Computed values

the aqueous species Cu(NO3)3(H2O)2⁻ (square pyramidal, doublet, ligand bound by 3 O; ligand, in any protonation state: nitrate) was studied in B3LYP-D4/C-PCM with no outer waters, where its shortest bond length from Cu to the ligand's O equals 1.997 Å, its longest bond length from Cu to the ligand's O equals 2.033 Å, its shortest bond length from Cu to water equals 1.985 Å and its longest bond length from Cu to water equals 2.253 Å.